Calculated properties

| crystal | symmetry | system | theory | remark | result | measured |
|---|---|---|---|---|---|---|
| ScLaBiRuO<sub>6</sub> | R3 | - | PBEsol | - | crystallographic density D<sub>x</sub> 7.800 g/cm³; mean nearest-neighbor separation 2.097 angstrom; length of lattice vector a 5.718 angstrom; c 13.31 angstrom; mean Ru-site bond distance (CN = 6) 2.021 angstrom | - |
| tantalum(V) oxide | Pmm2 | -3% biaxial strain in the (001) plane | r2SCAN | - | direction-averaged hole mass m<sub>h</sub> (harmonic mean) 1.921 mₑ; average of the two in-plane principal stresses (tension taken as positive) -11.89 GPa | - |
| Ni<sub>4</sub>Si<sub>2</sub>P | Pnma | - | PBE | - | E<sub>f</sub> -0.38 eV atom⁻¹ | - |
| Al4PAs3 | P3m1 | - | LDA | - | calculated band gap 1.54 eV | - |
| Pt<sub>4</sub>GeSi<sub>3</sub> | Pm | - | PET-OMat-S (machine-learned potential) | - | volume per atom 15.7 Å^3/atom | - |
| 2H-gallium(III) arsenide | - | - | PBE+D3 | - | calculated band gap 0.29 eV | GaAs (F-43m): band gap = 1.43 eV (bulk) |
| Cs<sub>2</sub>FeGaS<sub>4</sub> | C2 | +1.5% biaxial strain in the (001) plane | WC | doubtful | CBM effective mass 3.77 mₑ | - |
| SnZnO2 | P4mm | - | PBE+D3(BJ) | - | calculated direct band gap 1.794 eV | - |
| WMoTe<sub>4</sub> | P-6m2 | +1% biaxial strain in the (0001) plane | rev-vdW-DF2 | - | length of lattice vector a 3.570 angstrom; c 14.02 angstrom; crystallographic density D<sub>x</sub> 8.482 g/cm³; mean nearest-neighbor separation 2.740 angstrom; minimum distance from Te to its nearest neighbors 2.738 angstrom; longest Te–neighbour distance in the first coordination sphere 2.743 angstrom | - |
| ScGaO<sub>3</sub> | Cm | -1.6% biaxial strain in the (010) plane | CHGNet 0.3.0 (machine-learned potential) | - | volume per atom 11.4 Å^3/atom | - |
| TaVMoSi6 | P2 | at 1.5 GPa | PBE | - | length of lattice vector a 4.658 angstrom; b 6.474 angstrom; c 4.668 angstrom; crystallographic density D<sub>x</sub> 6.727 g/cm³; mean nearest-neighbor separation 2.513 angstrom; minimum distance from V to its nearest neighbors 2.512 angstrom | - |
| Zr<sub>2</sub>WMo<sub>3</sub>N<sub>6</sub> | P3m1 | +1% biaxial strain in the (11-20) plane | r2SCAN | - | length of lattice vector a 2.936 angstrom; c 17.60 angstrom; crystallographic density D<sub>x</sub> 9.410 g/cm³; mean nearest-neighbor separation 2.202 angstrom; minimum distance from N to its nearest neighbors 2.170 angstrom; longest N–neighbour distance in the first coordination sphere 2.348 angstrom | - |